DFT results

P6_3mc ZnS, unstrained
functional: DFT-LDA
lattice parameter a: 3.738 Å
c-axis lattice constant: 6.144 Å

gas-phase electron-impact dissociative ionization SBr + e⁻ → S⁺ + Br + 2e⁻
functional: r²SCAN-D4//ωB97X-D3(BJ)
remark: not checked against measurements
thermochemical onset at 0 K: 13.06 eV

bare W(110) surface, HfCl4 adsorbed on a full inhibitor layer of p-toluidine (bound by toluidine → C7H8N* + ½ H2; 2.0 per nm²), in-plane cell area 1.48 nm²
functional: transition-state theory on r²SCAN+rVV10
remark: not checked against measurements; with estimated vibrations
Arrhenius activation energy Ea,des for desorption of the intact molecule, T = 250 °C: 1.34 eV
log10(A_des / s⁻¹) for molecular desorption at 250 °C: 18.3
log10 of the molecular desorption rate constant in s⁻¹ at 150 °C: 2.4
log10 of the molecular desorption rate constant in s⁻¹ at 250 °C: 5.4
log10 of the molecular desorption rate constant in s⁻¹ at 350 °C: 7.5

oxygen-deficient Gd-doped rutile TiO₂ (2 Ti-site Gd and 1 O vacancy in 12 f.u.), energetically most favorable arrangement found, no external stress, P1 space group, axes of the rutile parent cell with a ≤ b, single-domain fixed-cell response at 0 K
functional: DFT (PBEsol)
remark: the same calculation in r2SCAN+rVV10 missed its lab check; the rutile cell is partly reconstructed; the rutile cell can't hold a distortion that may lower it; the cell is polar, so this may be a frozen ferroelectric's response; undoped rutile TiO2 comes out much too soft
lowest principal value of the static dielectric constant κ: 18.9
intermediate principal static dielectric constant: 48.8
maximum static dielectric eigenvalue ε_max: 69.6

Sc-doped wurtzite AlN with Sc on 41.7% of cation sites, (0001) epitaxial film, +2% biaxial strain, alloy modeled by one Al₂₈Sc₂₀N₄₈ SQS
functional: r²SCAN+rVV10
(Z*11 + Z*22)/2 of Al, mean, with axis 3 along c: 2.67 e
mean c-axis Born effective charge of Al: 2.89 e
(Z*11 + Z*22)/2 of Sc, mean, with axis 3 along c: 3.01 e
mean c-axis Born effective charge of Sc: 3.33 e
(Z*11 + Z*22)/2 of N, mean, with axis 3 along c: -2.81 e
mean c-axis Born effective charge of N: -3.07 e

complex of one oxygen vacancy and 2 hydrogen atoms near the a-Al₂O₃/a-In₃GaZn₂O₈ interface, at a depth of 0.4 Å in amorphous In₃GaZn₂O₈ from interface 1
functional: DFT (r2SCAN)
remark: one site in one model; a lower structure may be missing; the passivant doesn't stay bonded at the defect; not checked against measurements
interstitial-H binding energy (positive if bound) relative to 2 separate H_i 5.3 Å into amorphous In₃GaZn₂O₈, Fermi energy at the a-In₃GaZn₂O₈ VBM: -1.84 eV
interstitial-H binding energy (positive if bound) relative to 2 separate H_i 5.3 Å into amorphous In₃GaZn₂O₈, Fermi energy at the a-In₃GaZn₂O₈ gap center: -1.84 eV
binding energy of 2 H atoms relative to separate interstitials 5.3 Å into amorphous In₃GaZn₂O₈ (positive if bound), Fermi level at the amorphous In₃GaZn₂O₈ conduction-band edge: -1.84 eV

Si(100)-(2×1), with one OH and one H on each dimer, and every OH on the same side of the row, C atom (in a molecule with no bond to the surface; bonded to H and 2 O) of intact adsorbed HCOOH, coverage 0.85 per nm²
functional: HSE06 ΔSCF on r²SCAN+rVV10 geometries
remark: at best metastable, as a reacted form is lower; less sure, as electrons probably drifted into a level that the hole pulls down; a charge-transfer final state, so the main line may lie higher
C 1s core ionization energy (relative to the vacuum level of the surface with no adsorbate, calibrated using one experimental peak): 293.24 eV

the reaction Mo(NH3)F* → MoF* + NH3* on Mo/N-terminated β-Mo2N(001)
functional: harmonic transition-state theory on rev-vdW-DF2
remark: this method missed its lab check on barriers; the program warned about an electronic state
common logarithm of the rate constant of the back reaction in s⁻¹ per site, at 300 °C and unit coverages: 6.5

alpha-Al2O3 (R-3c), Y on Al's site
functional: DD-RSH-CAM
remark: the carriers may be the host's own
PL FWHM (300 K, electron capture, initial charge +1): 0.93 eV

aqueous-phase reaction of HF₂⁻ with SiH₂(OH)-SiH₃ (Si cluster model) that breaks the Si-Si bond, 1 M etchant, 3 more waters treated explicitly, associative channel
functional: DLPNO-CCSD(T)/CBS//B3LYP-D4 plus ωB97M-V/SMD solvation
remark: this method missed its lab check
ΔGPC relative to isolated reactants (T = 25 °C): -108.6 kJ mol⁻¹

pristine Mo(110), C atom (in CO; bonded to O, and to 3 Mo of the surface; one of 2 alike) of the adsorbed product of the step Co(C5H5)(CO)* → Co(C5H5)* + CO* (earlier: CoCp(CO)2 dissociates at its bond to CO), θ = 0.89 nm⁻²
functional: RPBE ΔSCF on r²SCAN+rVV10 geometries
remark: its lab check passed, but had no case like this; the product may have lower forms
C 1s BE (vs. EF, one-point calibration to experiment): 284.54 eV

N₂H₄(a) → NH₂NH(a) + H(a) on the Rh(111) surface with a preadsorbed chlorine density of 4.0 atoms/nm², slab cell with a surface area of 1.01 nm²
functional: harmonic transition-state theory on optB88-vdW//rev-vdW-DF2
remark: the same calculation in rev-vdW-DF2 missed its lab check on clean surfaces' barriers
log₁₀ of the forward rate constant kf (s⁻¹) at 200 °C: 3.6
log₁₀ of the forward rate constant kf (s⁻¹) at 300 °C: 5.3
log₁₀ of the forward rate constant kf (s⁻¹) at 400 °C: 6.5
common logarithm of the rate constant of the back reaction in s⁻¹ per site, at 300 °C and unit coverages: 5.2